{"formula": "Tl2Pb2S3", "sg": "C2/m, #12", "xc": "r²SCAN", "formation enthalpy [eV/atom]": -0.57}
{"formula": "BaSr2S3", "sg": "Immm, #71", "xc": "GGA-PBEsol", "formation enthalpy [eV/atom]": -1.99}
{"formula": "Sr2Si3Al5", "sg": "P-4m2, #115", "xc": "r2SCAN+rVV10", "formation enthalpy [eV/atom]": -0.21}
{"formula": "LiYPtSn", "sg": "F-43m, #216", "xc": "rMS-RPBEl", "formation enthalpy [eV/atom]": -0.96}
{"formula": "PtPbF6", "sg": "R-3, #148", "xc": "GGA-PBEsol", "formation enthalpy [eV/atom]": -1.77}
{"formula": "ordered AlP0.2As0.8", "sg": "R3m, #160", "xc": "HSE", "formation enthalpy [eV/atom]": -0.64}
{"formula": "Cs2GeP2", "sg": "Ibam, #72", "xc": "r2SCAN+SOC", "formation enthalpy [eV/atom]": -0.52}
{"formula": "Na2H4O2BrI", "sg": "Pmm2, #25", "xc": "MACE-MPA-0 (machine-learned potential)", "formation enthalpy [eV/atom]": -1.35}